Calculated properties

* bare TiN(100), surface Ti atom (bonded to 5 N, and to Ga of the adsorbate; 0.1 Å below the adsorbate-free surface's top heavy atom) beside the adsorbed product of the step GaEt3 → GaEt2* + Et*, coverage 0.86 per nm²: RPBE ΔSCF on r2SCAN+rVV10 geometries (remark: its lab check passed, but had no case like this; its calibration, in a metal, may not carry over; the product may have lower forms) binding energy of the Ti 2p3/2 photoemission line (zero at the Fermi level, calibrated using one measured line) 454.60 eV
* amorphous In-Ga-Zn oxide (In:Ga:Zn = 5:1:6), O atom (bonded to 1 In and 3 Zn; 3.03 Å from the defect) at an O vacancy holding one H (charge -1; as H on metal; the missing O was bonded to 4 Zn; nearest metals Zn at 1.8 Å, Zn at 1.9 Å, Zn at 2.1 Å, Zn at 2.1 Å and Ga at 3.5 Å): r2SCAN (remark: not checked against measurements; a learned potential made the glass; it may ionize in a larger cell; metals trap two of the electrons, and in HSE06 such forms are almost never as stable as charge +1; without the cell's charged background, about 0.2 eV higher per unit of positive charge; with the core hole its sign may differ) O 1s BE shift (initial state only) vs. mean O BE of the defect-free film 0.06 eV, O 1s BE shift (initial state only, same atom, defective minus pristine) -0.16 eV